Computed values

CaY2Al2 (P4/mbm) by r²SCAN → first-neighbor distance r(Al–Al) 2.74 Å, d_NN(Y–Al) 3.13 Å, d_NN(Ca–Al) 3.34 Å
KAg3O2 (potassium silver oxide) (Ibam, No. 72) by r²SCAN → energy separation between the two highest valence bands 0.20 eV
Ca-Ir-Sn compound CaIrSn (P4/nmm, No. 129) by r²SCAN → Re ε_r at 633 nm wavelength 2.0, ε″(633 nm) 17
SnBiAs2 (tin bismuth arsenide) (R3m, No. 160) by r²SCAN+rVV10 → DOS at the Fermi level (SOC included) 0.43 per eV per atom
Cs2NiSb2 (cesium nickel antimonide) (Cmcm, No. 63) by r²SCAN+rVV10 → d_NN(Ni–Sb) 2.52 Å, d_NN(Cs–Ni) 3.33 Å, d_NN(Cs–Sb) 3.83 Å
Ca-Au-Zn-Sn compound Ca2Au4Zn3Sn (P-4m2, No. 115) by r²SCAN → Re ε_r at 633 nm wavelength -15, ε″(633 nm) 17
AgCuAl2Se4 (silver copper aluminum selenide) (I-42m, No. 121) by r²SCAN → electron density-of-states effective mass 0.16 mₑ, effective density of states in the conduction band at 300 K 1.7e+18 cm^-3, energy separation to the next conduction band 1.13 eV, hole effective mass m_p* 1.0 mₑ, density-of-states mass m_d* for holes 2.0 mₑ, N_v at 300 K 6.9e+19 cm^-3
Sc6InP2S3 (C2/m, No. 12) by r²SCAN → interband ε_2 averaged over 800–2500 nm 20
Sr3Co2O5Cl2 (Imm2, No. 44) by r²SCAN+U → energy above the ground-state hull 16 meV per atom, D_calc 4.80 g/cm^3
Sr-Rh-Ag compound Sr4RhAg2 (C2/m, No. 12) by r²SCAN → intensity reflection coefficient at 450 nm 51 %, intensity reflection coefficient at 550 nm 54 %, intensity reflection coefficient at 633 nm 58 %, intensity reflection coefficient at 650 nm 59 %
Sc8C3OSe3 (R-3m, No. 166) by r²SCAN → formation energy -1.51 eV/atom
SrGa2Br6 (strontium gallium bromide) (R3, No. 146) by r²SCAN+rVV10 → formation energy -1.36 eV/atom
RbIBr3 (Pmmn, No. 59) by r²SCAN+rVV10 → lightness (L*) 73, CIE a* -2, CIE 1976 b* coordinate 3, CIELAB chroma C* 3
Zr-Ni-Ag compound Zr8Ni3Ag (P4/mmm, No. 123) by r²SCAN → G 47.2 GPa, E 125 GPa, lateral contraction ratio ν 0.32, D_calc 7.31 g/cm^3, K 119 GPa, A^U 0.45
MgZr2Pd2 (P4/mbm) by r²SCAN → formation energy -0.59 eV/atom
SrAg3In2 (P63/mmc) by r²SCAN → lightness (L*) 83, CIE a* 4, CIE 1976 b* coordinate 2, CIELAB chroma C* 4